Simulation summary

## N2 O1 Ti2 (I4/mmm, no. 139)
PBEsol results
lowest optical phonon at the zone centre (negative if imaginary): 201.9 cm⁻¹

## Mo3 Ta2 Ti1 (P4/mmm, no. 123)
PBEsol results
lowest optical phonon at the zone centre (negative if imaginary): 63.24 cm⁻¹

## Ga2Al3P2Sb3 (R3m), at 1.5 GPa
HSE12s results
lowest optical phonon at the zone centre (negative if imaginary): 39.34 cm⁻¹

## tetragonal GeO₂, +4.5% shear strain between [001] and [110]
vdW-DF-C09 results
lowest optical phonon at the zone centre (negative if imaginary): 90.52 cm⁻¹

## Au2 Ge1 Mg1 S2 Se2 (C2, no. 5)
PBEsol results
lowest optical phonon at the zone centre (negative if imaginary): 42.27 cm⁻¹

## 10H-ZnS, -2.4% biaxial strain in the (0001) plane
r2SCAN results
lowest optical phonon at the zone centre (negative if imaginary): 27.27 cm⁻¹
mean electronic relative permittivity: 5.449
long-wavelength refractive index (mean over directions): 2.334
birefringence (extraordinary less ordinary index): 0.047
measured: unstrained ZnS (cubic, F-43m): refractive index = 2.35 (at 633 nm, bulk); unstrained ZnS (phase not stated): electronic permittivity = 5.1 (square of refractive index); unstrained ZnS (wurtzite, P63mc): size of the birefringence = 0.004 (single crystal, at 1400 nm)

## Hg2SnGeAs4 (I-4)
SevenNet-0 (machine-learned potential) results
lowest optical phonon at the zone centre (negative if imaginary): 28.17 cm⁻¹

## In5 P4 Sb1 (Imm2, no. 44), -3.6% biaxial strain in the (100) plane
MACE-MPA-0 (machine-learned potential) results
lowest optical phonon at the zone centre (negative if imaginary): 41.24 cm⁻¹

## C1 Si1 (C2/m, no. 12), -3.6% uniaxial strain along [100]
PET-OMat-S (machine-learned potential) results
lowest optical phonon at the zone centre (negative if imaginary): 209.6 cm⁻¹

## Cr1 Fe1 Mn2 Ti2 (C2/m, no. 12)
r2SCAN results
remark: doubtful
lowest optical phonon at the zone centre (negative if imaginary): 172.9 cm⁻¹

## Pt2 Sr1 Zn3 (P6/mmm, no. 191), +1.12% shear strain between [11-20] and [1-100]
PBEsol results
lowest optical phonon at the zone centre (negative if imaginary): 85.02 cm⁻¹

## KCu2As2 (I4/mmm)
SG4 results
lowest optical phonon at the zone centre (negative if imaginary): 38.88 cm⁻¹

## Al1 Co2 Ge2 (P-3m1, no. 164), -2% biaxial strain in the (0001) plane
r2SCAN results
lowest optical phonon at the zone centre (negative if imaginary): 156.7 cm⁻¹

## alpha-Sr2VO4 (I4/mmm), +3% biaxial strain in the (001) plane, other dimensions held
r2SCAN results
lowest optical phonon at the zone centre (negative if imaginary): -82.32 cm⁻¹

## Pd1 Pt1 Ti6 (Pm-3, no. 200), +2.25% biaxial strain in the (110) plane
HSE06 results
lowest optical phonon at the zone centre (negative if imaginary): 119.7 cm⁻¹

## Se6 Sn2 Ti1 (C2/m, no. 12), -1.2% uniaxial strain along [010]
r²SCAN+D3(BJ) results
lowest optical phonon at the zone centre (negative if imaginary): -113.7 cm⁻¹

## MnCo5Ni2 (I4/mmm), on the lattice of MnCo5Pt2
r2SCAN results
lowest optical phonon at the zone centre (negative if imaginary): 95.17 cm⁻¹

## In1 N5 Sc2 Y2 (I4mm, no. 107)
PET-OMAD-S (machine-learned potential) results
lowest optical phonon at the zone centre (negative if imaginary): 91.87 cm⁻¹

## Hf2 Se3 Te1 (Cm, no. 8), at 4 GPa
r²SCAN+D3(BJ) results
lowest optical phonon at the zone centre (negative if imaginary): 61.52 cm⁻¹

## Cd2 O8 Sn3 (C2/m, no. 12), at 3 GPa
PBEsol results
lowest optical phonon at the zone centre (negative if imaginary): 97.02 cm⁻¹

## Ta1 Te2 (P6₃/mmc, no. 194), on the lattice of VTe2
r²SCAN+rVV10 results
lowest optical phonon at the zone centre (negative if imaginary): 24.33 cm⁻¹

## Mg3Cd5S8 (R3m)
PBEsol results
lowest optical phonon at the zone centre (negative if imaginary): 21.74 cm⁻¹
mean lattice thermal conductivity at 300 K: 8.727 W/(m K)
lattice thermal conductivity across the c axis at 300 K: 10.03 W/(m K)
mean lattice thermal conductivity at 300 K with a single isotope of each element: 9.003 W/(m K)

## Ag1 Cs1 Rb1 Sb1 (Ama2, no. 40), +3% biaxial strain in the (001) plane, other dimensions held
PBEsol results
lowest optical phonon at the zone centre (negative if imaginary): 27.49 cm⁻¹

## Be1 Hg3 S2 Se2 (Fmm2, no. 42)
SevenNet-0+D3(BJ) (machine-learned potential) results
lowest optical phonon at the zone centre (negative if imaginary): 22.73 cm⁻¹